Computed values

wurtzite AlN (space group P63mc), interstitial C, charge 0, spin 1, about Cs symmetry, nucleus: Al with 4 N at 1.92 to 1.96 Å, 2.49 Å from the atom with the most spin
functional: HSE06
remark: the ground state is unsure; the isotropic part lacks core polarization
a_iso(²⁷Al): -4.13 MHz
axial hyperfine coupling constant b of ²⁷Al with A∥ = a + 2b: 1.74 MHz

α-Al2O3, point defect P(Al), charge -1, spin 1/2, about C3 symmetry, nucleus: Al with 6 O at 1.84 to 1.98 Å, 3.19 Å from the atom with the most spin, mean of 3 alike
functional: DD-PBE0 on HSE06 geometries
remark: the isotropic part lacks core polarization
a_iso(²⁷Al): 1.17 MHz
axial hyperfine coupling constant b of ²⁷Al with A∥ = a + 2b: 0.66 MHz